First-principles data

* chlorine-passivated Si(100)-2×1 surface with a single Cl on every dimer atom, surface Cl atom (bonded to Hf of the adsorbate; 2.6 Å above the adsorbate-free surface's top heavy atom) beside reacted HfCp2Me2 (split into C11H13ClHf (with Cl from the slab, with no bond to the surface) and CH3 (on Si)), coverage 0.85 per nm²: r²SCAN+rVV10 (remark: other products may be lower) bond length between surface Cl and adsorbate Hf 2.41 angstrom
* amorphous SiO₂ after drying, with 1.4 free OH/nm² and exposed, strained Si centers, Cl atom (in Cl3Hf; bonded to Hf; one of 3 alike) of reacted HfCl4 (split into Cl3Hf (on O) and Cl (on Si)), coverage 0.69 per nm²: r²SCAN+rVV10 (remark: one small patch, and a learned potential made the glass; the surface is metastable, as it has a lower form; other products may be lower) r(Cl-Hf) 2.31 angstrom, z coordinate relative to the highest non-hydrogen atom of the slab without adsorbate 2.4 angstrom
* bare Al(111), Cl atom (bonded to Hf, and to Al of the surface; one of 2 alike) of intact adsorbed HfCl4, coverage 0.91 per nm²: r²SCAN+rVV10 r(Cl-Hf) 2.54 angstrom, adsorbate–surface Cl–Al bond length 2.38 angstrom, z coordinate relative to the highest non-hydrogen atom of the slab without adsorbate 2.7 angstrom
* (OH + H)/AlN(101̄0) (one Al-OH bond per top Al, one N-H bond per top N), Cl atom (in Cl3Hf; bonded to Hf; one of 3 alike) of the adsorbed product of the step O-H* + HfCl4 → O-HfCl3* + HCl, coverage 1.08 per nm²: r²SCAN+rVV10 (remark: the surface is metastable, as it has a lower form; the product may have lower forms) r(Cl-Hf) 2.38 angstrom, z coordinate relative to the highest non-hydrogen atom of the slab without adsorbate 2.0 angstrom
* β-Si₃N₄ (0001) facet functionalized with NH₂ at 6.0/nm² and NH at 6.0/nm², Cl atom (in Cl3Hf; bonded to Hf) of the adsorbed product of the step N-H* + HfCl4 → N-HfCl3* + HCl, coverage 0.67 per nm²: r²SCAN+rVV10 (remark: the product may have lower forms) r(Cl-Hf) 2.44 angstrom, z coordinate relative to the highest non-hydrogen atom of the slab without adsorbate 1.6 angstrom
* bare NiSi(010), in the setting Pnma, whose b is the shortest axis, Cl atom (bonded to Hf, and to Si of the surface) of intact adsorbed HfCl4, coverage 0.89 per nm²: r²SCAN+rVV10 (remark: the thin slab distorts; the surface is metastable, as it has a lower form) r(Cl-Hf) 2.61 angstrom, adsorbate–surface Cl–Si bond length 2.25 angstrom, z coordinate relative to the highest non-hydrogen atom of the slab without adsorbate 2.0 angstrom